First-principles data

r2SCAN gives Cs3KAu2AsP (space group Pm) (+2% biaxial strain in the (001) plane, other dimensions held) (remark: doubtful) a one-third of the trace of the high-frequency dielectric tensor of 6.184 and a polarization-averaged long-wavelength refractive index of 2.487. PBEsol predicts that KNaPbHgCl6 (space group R3) has a directional harmonic mean hole mass ⟨1/m_h*⟩⁻¹ of 0.928 m₀, an isotropic shear modulus μ (Hill approximation) of 6.18 GPa, a Hill-averaged Young's modulus of 17.21 GPa, an elastic stiffness coefficient c11 of 36.76 GPa, an elastic stiffness coefficient c12 of 24.92 GPa and an elastic stiffness coefficient c13 of 21.46 GPa. r2SCAN+D3(BJ) gives CuBrCl (space group P21/m) (remark: doubtful; without LO-TO splitting) an ω_max(Γ) of 292 cm^-1. r2SCAN gives Ga5PAs2Sb2 (space group Imm2) a V/N of 24.5 Å³/atom. r2SCAN gives Ca4PAsI2 (space group P2/m) (remark: doubtful) an average electron effective mass of 0.48 m₀. HSE06 predicts that LaMnAsO6 (space group P312) (on the lattice of LaMnSbO6) has a computed band gap E_g of 3.53 eV. LDA gives alpha-Ti (space group P63/mmc) (+1% uniaxial strain along [11-20], other dimensions held) (remark: without LO-TO splitting) an ω_max(Γ) of 205 cm^-1. PET-OMat-S (machine-learned potential) predicts that FeNi4 (space group Immm) (remark: without LO-TO splitting) has an ω_max(Γ) of 269 cm^-1. PET-OMAD-S (machine-learned potential) predicts that InAlO3 (space group R3m) ([11-20] axis strained uniaxially by +1%) has a strain energy per atom of 0.652 meV atom⁻¹ and a uniaxial normal stress (compression negative) of 1.938 GPa. PBEsol predicts that La2NiSi3 (space group Pmm2) (lattice parameters set to Sr2NiSi3 values) has a ρ(300 K) of 57.6 μΩ-cm. HSE06 gives sodium metagallate (space group R-3m) ((0001) plane strained biaxially by +3%, remaining dimensions unchanged) a lowest optical phonon frequency at Γ (imaginary shown as negative) of 153.0 cm^-1. M06-SX predicts that Be2SnSiP4 (space group I-4) has a computed band gap E_g of 1.77 eV.